Calculated properties

1. gaseous TeOBr2, name: dibromooxotellurium: G0W0@ωB97X-D3(BJ)//ωB97X-D3(BJ) (remark: not checked against measurements) binding energy of occupied level 8 (counted from the highest, with levels of like energy grouped) 13.9 eV, binding energy of occupied level 9 (counted from the highest, with levels of like energy grouped) 14.2 eV, binding energy of occupied level 10 (counted from the highest, with levels of like energy grouped) 19.8 eV, binding energy of occupied level 11 (counted from the highest, with levels of like energy grouped) 24.5 eV, binding energy of occupied level 12 (counted from the highest, with levels of like energy grouped) 25.2 eV, binding energy of occupied level 13 (counted from the highest, with levels of like energy grouped) 29.2 eV
2. gaseous GaHBr2, name: dibromohydridogallium: G0W0@ωB97X-D3(BJ)//ωB97X-D3(BJ) (remark: not checked against measurements) binding energy of occupied level 8 (counted from the highest, with levels of like energy grouped) 24.0 eV, binding energy of occupied level 9 (counted from the highest, with levels of like energy grouped) 24.5 eV, binding energy of occupied level 10 (counted from the highest, with levels of like energy grouped) 27.8 eV, binding energy of occupied level 11 (counted from the highest, with levels of like energy grouped) 27.8 eV
3. gaseous SnCl3(NEtMe), name: trichloro(ethylmethylamido)tin: G0W0@ωB97X-D3(BJ)//ωB97X-D3(BJ) (remark: not checked against measurements) binding energy of occupied level 8 (counted from the highest, with levels of like energy grouped) 14.0 eV, binding energy of occupied level 9 (counted from the highest, with levels of like energy grouped) 15.1 eV, binding energy of occupied level 10 (counted from the highest, with levels of like energy grouped) 15.6 eV, binding energy of occupied level 11 (counted from the highest, with levels of like energy grouped) 16.2 eV, binding energy of occupied level 12 (counted from the highest, with levels of like energy grouped) 16.4 eV, binding energy of occupied level 13 (counted from the highest, with levels of like energy grouped) 17.2 eV
4. gaseous ZnEt(iBu), name: ethyl(isobutyl)zinc: G0W0@ωB97X-D3(BJ)//ωB97X-D3(BJ) (remark: not checked against measurements) binding energy of occupied level 8 (counted from the highest, with levels of like energy grouped) 13.7 eV, binding energy of occupied level 9 (counted from the highest, with levels of like energy grouped) 14.2 eV, binding energy of occupied level 10 (counted from the highest, with levels of like energy grouped) 14.6 eV, binding energy of occupied level 11 (counted from the highest, with levels of like energy grouped) 14.8 eV, binding energy of occupied level 12 (counted from the highest, with levels of like energy grouped) 15.6 eV, binding energy of occupied level 13 (counted from the highest, with levels of like energy grouped) 16.3 eV
5. gaseous SnMe(NMe2)3, name: tris(dimethylamido)(methyl)tin: G0W0@ωB97X-D3(BJ)//ωB97X-D3(BJ) (remark: not checked against measurements) binding energy of occupied level 8 (counted from the highest, with levels of like energy grouped) 13.6 eV, binding energy of occupied level 9 (counted from the highest, with levels of like energy grouped) 14.3 eV, binding energy of occupied level 10 (counted from the highest, with levels of like energy grouped) 14.7 eV, binding energy of occupied level 11 (counted from the highest, with levels of like energy grouped) 14.7 eV, binding energy of occupied level 12 (counted from the highest, with levels of like energy grouped) 15.2 eV, binding energy of occupied level 13 (counted from the highest, with levels of like energy grouped) 15.6 eV
6. gaseous AlEt, name: ethylaluminium: G0W0@ωB97X-D3(BJ)//ωB97X-D3(BJ) (remark: not checked against measurements) binding energy of occupied level 8 (counted from the highest, with levels of like energy grouped) 23.8 eV
7. gaseous GaMeI2, name: diiodo(methyl)gallium: G0W0@ωB97X-D3(BJ)//ωB97X-D3(BJ) (remark: not checked against measurements) binding energy of occupied level 8 (counted from the highest, with levels of like energy grouped) 14.8 eV, binding energy of occupied level 9 (counted from the highest, with levels of like energy grouped) 20.7 eV, binding energy of occupied level 10 (counted from the highest, with levels of like energy grouped) 21.5 eV, binding energy of occupied level 11 (counted from the highest, with levels of like energy grouped) 22.5 eV, binding energy of occupied level 12 (counted from the highest, with levels of like energy grouped) 27.1 eV
8. gaseous ZnMe2(thf), name: dimethyl(tetrahydrofuran)zinc: G0W0@ωB97X-D3(BJ)//ωB97X-D3(BJ) (remark: not checked against measurements) binding energy of occupied level 8 (counted from the highest, with levels of like energy grouped) 13.0 eV, binding energy of occupied level 9 (counted from the highest, with levels of like energy grouped) 13.1 eV, binding energy of occupied level 10 (counted from the highest, with levels of like energy grouped) 13.2 eV, binding energy of occupied level 11 (counted from the highest, with levels of like energy grouped) 14.4 eV, binding energy of occupied level 12 (counted from the highest, with levels of like energy grouped) 15.0 eV, binding energy of occupied level 13 (counted from the highest, with levels of like energy grouped) 15.6 eV
9. gaseous SnCl3(OiPr), name: trichloro(isopropoxo)tin: G0W0@ωB97X-D3(BJ)//ωB97X-D3(BJ) (remark: not checked against measurements) binding energy of occupied level 8 (counted from the highest, with levels of like energy grouped) 14.1 eV, binding energy of occupied level 9 (counted from the highest, with levels of like energy grouped) 14.2 eV, binding energy of occupied level 10 (counted from the highest, with levels of like energy grouped) 15.3 eV, binding energy of occupied level 11 (counted from the highest, with levels of like energy grouped) 15.8 eV, binding energy of occupied level 12 (counted from the highest, with levels of like energy grouped) 16.3 eV, binding energy of occupied level 13 (counted from the highest, with levels of like energy grouped) 17.7 eV
10. gaseous GeF3(OH), name: trifluoro(hydroxy)germane: G0W0@ωB97X-D3(BJ)//ωB97X-D3(BJ) (remark: not checked against measurements) binding energy of occupied level 8 (counted from the highest, with levels of like energy grouped) 21.1 eV, binding energy of occupied level 9 (counted from the highest, with levels of like energy grouped) 32.8 eV, binding energy of occupied level 10 (counted from the highest, with levels of like energy grouped) 37.6 eV
11. gaseous InH2(NH2), name: amidodihydridoindium: G0W0@ωB97X-D3(BJ)//ωB97X-D3(BJ) (remark: not checked against measurements) binding energy of occupied level 8 (counted from the highest, with levels of like energy grouped) 26.1 eV
12. gaseous Sb(OH)(OiPr)2, name: hydroxodiisopropoxoantimony: G0W0@ωB97X-D3(BJ)//ωB97X-D3(BJ) (remark: not checked against measurements) binding energy of occupied level 8 (counted from the highest, with levels of like energy grouped) 13.2 eV, binding energy of occupied level 9 (counted from the highest, with levels of like energy grouped) 13.7 eV, binding energy of occupied level 10 (counted from the highest, with levels of like energy grouped) 13.7 eV, binding energy of occupied level 11 (counted from the highest, with levels of like energy grouped) 14.0 eV, binding energy of occupied level 12 (counted from the highest, with levels of like energy grouped) 14.4 eV, binding energy of occupied level 13 (counted from the highest, with levels of like energy grouped) 14.9 eV
13. gaseous ZnCl2(OH2), name: aquadichlorozinc: G0W0@ωB97X-D3(BJ)//ωB97X-D3(BJ) (remark: not checked against measurements) binding energy of occupied level 8 (counted from the highest, with levels of like energy grouped) 17.9 eV, binding energy of occupied level 9 (counted from the highest, with levels of like energy grouped) 18.6 eV, binding energy of occupied level 10 (counted from the highest, with levels of like energy grouped) 21.1 eV, binding energy of occupied level 11 (counted from the highest, with levels of like energy grouped) 24.0 eV, binding energy of occupied level 12 (counted from the highest, with levels of like energy grouped) 24.4 eV, binding energy of occupied level 13 (counted from the highest, with levels of like energy grouped) 34.6 eV
14. gaseous TeF4, name: tellurium tetrafluoride: G0W0@ωB97X-D3(BJ)//ωB97X-D3(BJ) (remark: not checked against measurements) binding energy of occupied level 8 (counted from the highest, with levels of like energy grouped) 23.0 eV, binding energy of occupied level 9 (counted from the highest, with levels of like energy grouped) 36.5 eV, binding energy of occupied level 10 (counted from the highest, with levels of like energy grouped) 37.7 eV, binding energy of occupied level 11 (counted from the highest, with levels of like energy grouped) 38.5 eV
15. gaseous SiH(vinyl), name: hydrido(vinyl)silicon: G0W0@ωB97X-D3(BJ)//ωB97X-D3(BJ) (remark: not checked against measurements) binding energy of occupied level 8 (counted from the highest, with levels of like energy grouped) 24.7 eV